DFT results

Compound, Symmetry, Functional, Result
Sr2CoIn2O6, C2/m, PBEsol+DMFT, largest lasting moment of a d shell in the paramagnet 2.846 μB; largest instantaneous moment of a d shell 2.877 μB
HfIrCu, Cmcm, HSE06, formation energy -0.69 eV per atom